With r2SCAN, we obtain for a neutral gallium vacancy (VGa) in GaP (32-atom cell) (remark: doubtful: the moment doesn't fit the electron count, so bands are partly filled on this k-mesh) a total magnetic moment per cell of 1.889 μB and a largest atomic spin magnetic moment of 0.159 μB.

With PBEsol, we obtain for ordered W0.5Mo0.5B2 (#160) a length of lattice vector a of 3.001 angstrom, a lattice parameter c of 20.88 angstrom, a density of 9.881 g/cm³, an average nearest-neighbor distance ⟨dNN⟩ of 1.931 angstrom and a separation of the closest pair of atoms of 1.734 angstrom.

With PBE, we obtain for the (11-20) surface of ordered Cd0.5Zn0.5S (#156) (5.9 Å film) a surface energy of 0.32 J/m2.

With PBEsol, we obtain for Cr3Si-type Nb3Sb a DOS near EF (about ±0.4 eV) of 0.608 states/eV per atom.

With PBE+D3(BJ), we obtain for a 2D sheet of ZrSSe (#156) (5 layers) (remark: doubtful) an ionization energy of 5.76 eV.

Calculations on the (110) surface of Cs2GeF6 (#225) (6.5 Å film) with PBE0@PBE yield an electron affinity (EA) of 1.23 eV.

Calculations on InAl3C3 (#187) with LAK yield a DOS near EF (about ±0.4 eV) of 0.178 states/eV per atom.

Calculations on Cd2AsBr (#156) with PBE (remark: doubtful: it includes the strain energy of another functional's geometry) yield a formation enthalpy of -0.35 eV atom⁻¹.

With PBE, we obtain for CoAuSi2 (#31) a length of lattice vector a of 3.525 angstrom, a b-axis lattice constant of 5.476 angstrom, a lattice parameter c of 5.926 angstrom, a density of 9.060 g/cm³, an average nearest-neighbor distance ⟨dNN⟩ of 2.354 angstrom and a separation of the closest pair of atoms of 2.322 angstrom.

Calculations on LuInScAlO6 (#146) with MACE-MPA-0 (machine-learned potential) yield a cell volume per atom of 11.7 Å^3/atom.

Calculations on the (11-20) surface of NiCu (P-6m2) (6.2 Å film) with SevenNet-l3i5 (machine-learned potential) yield a surface energy of 1.94 J/m2.

Calculations on a neutral gallium vacancy (VGa) in Ti2GaAs3 (#187) (24-atom cell) with PBE yield an average outward breathing displacement of the defect's nearest neighbours of 0.001 angstrom and a maximum change in position of a host atom of 0.070 angstrom.

With LDA, we obtain for PtPdSe2S2 (#14) a length of lattice vector a of 7.742 angstrom, a b-axis lattice constant of 5.497 angstrom and a lattice parameter c of 5.629 angstrom.

With r2SCAN, we obtain for a 2D sheet of ordered TaSnSe2.5S1.5 a DOS near EF (about ±0.4 eV) of 0.327 states/eV per atom and a ΔE_mix vs. isostructural 2D TaSnS4 and 2D TaSnSe4 of -5.554 meV per atom.

With LDA, we obtain for a neutral phosphorus vacancy (VP) (next to 1 Al, 2 Ga and 1 In) in ordered In0.4Ga0.4Al0.2P (#8) (30-atom cell) (remark: doubtful) a total magnetic moment per cell of 0.000 μB and a largest atomic spin magnetic moment of 0.000 μB.

Calculations on a neutral magnesium vacancy (VMg) in ordered Mg0.25Cd0.5Zn0.25S (#156) (32-atom cell) with PBEsol (remark: doubtful: the moment doesn't fit the electron count, so bands are partly filled on this k-mesh) yield a total magnetic moment per cell of 1.563 μB and a largest atomic spin magnetic moment of 0.207 μB.

With PBE, we obtain for In5GaPSbAs4 (Cm) a mean separation ⟨d⟩ between antimony and its 4 closest neighbors of 2.799 angstrom and a mean separation ⟨d⟩ between arsenic and its 4 closest neighbors of 2.656 angstrom.

Calculations on a 2D sheet of GeSb2SeTe3 (#160) (1 layer) with HSE06 yield a calculated minimum direct band gap of 0.727 eV.

Calculations on a neutral tin vacancy (VSn) in ordered Sn0.5Ge0.5O2 (#113) (24-atom cell) with PBE yield a total magnetic moment per cell of 3.965 μB and a largest atomic spin magnetic moment of 0.360 μB.

With MACE-MPA-0 (machine-learned potential), we obtain for ordered Ge0.5Si0.5O2 (#20) a cell volume per atom of 15.7 Å^3/atom.

With PBEsol, we obtain for ordered Cs0.5Li0.5Br (#129) a formation enthalpy of -1.80 eV atom⁻¹.

With PBEsol, we obtain for the (110) surface of PtCdPb (F-43m) (4.6 Å film) a WF of 4.01 eV.

Calculations on HfTiGa4 (I-4m2) with PBEsol yield a length of lattice vector a of 3.949 angstrom and a lattice parameter c of 24.68 angstrom.

Calculations on a substitutional nitrogen impurity at the oxygen site (NO) (3-fold site) in polar orthorhombic ZrO2 (1 in 16) with r2SCAN+D3(BJ)-ATM yield a calculated largest energy gap near the Fermi level of 2.205 eV and a calculated E_LUMO − E_HOMO of 1.657 eV. When undoped ZrO2 (phase not stated) is measured, the band gap is 5.8 eV.

With PET-OMAD-S (machine-learned potential), we obtain for ordered PbS0.5Se0.5 (#166) a cell volume per atom of 27.1 Å^3/atom.

Calculations on a substitutional lithium impurity at the copper site (LiCu) in C16 Al2Cu (1 in 8) with PBEsol yield a DOS near EF (about ±0.4 eV) of 0.344 states/eV per atom.

Calculations on a substitutional bismuth impurity at the selenium site (BiSe) in ordered SnS1.5Se0.5 (#166) (1 in 4) with PBEsol+D3(BJ) (remark: doubtful: it includes the strain energy of another functional's geometry) yield a substitution energy E_sub of 1.31 eV.

With revTPSS, we obtain for a sheet of GeSb2Se4 (R3m) (1 layer) (remark: doubtful) an ionization energy of 5.66 eV.

With HSE03, we obtain for ordered Hg0.5Zn0.5Se0.5Te0.25S0.25 (#160) (remark: doubtful: it includes the strain energy of another functional's geometry) a mixing enthalpy with respect to R3m HgZnSeTe and R3m HgZnSeS of 19.58 meV per atom.

With MACE-MPA-0 (machine-learned potential), we obtain for the (10-10) surface of Ni6AuCu2Sn3 (#164) (10.9 Å film) a surface energy of 1.26 J/m2.

With r2SCAN, we obtain for a neutral lutetium vacancy (VLu) in cubic LuH2 (24-atom cell) a DOS near EF (about ±0.4 eV) of 0.188 states/eV per atom.

Calculations on Hf2TiNb2C2N3 (#44) with PET-OMat-S (machine-learned potential) yield a modulus of rigidity (Hill average) of 144.9 GPa, an E_Hill of 365.6 GPa, an ω_max(Γ) of the simulation cell of 653.1 cm^-1, a mixing enthalpy with respect to Imm2 Ti3Nb2C2N3 and Imm2 Hf3Nb2C2N3 of 2.764 meV per atom, a VRH Poisson's ratio of 0.262 and an aggregate compressional wave velocity VP of 6.822 km/s.